DFT results

amorphous multicomponent oxide with In, Ga and Zn cations in a mole ratio of 1:3:2, Zn atom (bonded to 4 O; to 5 O without the defect; 2.67 Å from the defect) at an O vacancy holding two H (charge 0; as two H on metals; the missing O was bonded to 2 In, 1 Ga and 1 Zn; nearest metals In at 1.6 Å, Ga at 1.8 Å, Zn at 2.7 Å, In at 3.3 Å and Ga at 3.8 Å) | LAK on r2SCAN geometries (remark: such values missed their lab check; a learned potential made the glass; the structure isn't a minimum in HSE06; includes a lasting rearrangement of the glass) | ⁶⁷Zn quadrupole coupling constant (C_Q) 29.7 MHz
amorphous InGaZnO4 with a low mass density of 5.53 g cm⁻³, Zn atom (bonded to 4 O; 2.91 Å from the defect) at interstitial H (charge -1; as H on metal; nearest metals Zn at 1.6 Å, Zn at 1.7 Å, Zn at 2.9 Å, Zn at 3.1 Å and In at 3.3 Å) | HSE06 on r2SCAN geometries (remark: such values missed their lab check; a learned potential made the glass; usually not the lowest form at this charge) | ⁶⁷Zn quadrupole coupling constant (C_Q) 22.9 MHz